Computed values

Compound & Symmetry & Method & mh at 6° to [001] [m_e] & Hole mass along the b-axis [m_e] & Hole effective mass at 6° from the normal to the bc plane [m_e] \\
\hline
TlMnSnBr5 & C2/c & r²SCAN+U+rVV10 & 0.67 & 4.8 & 13 \\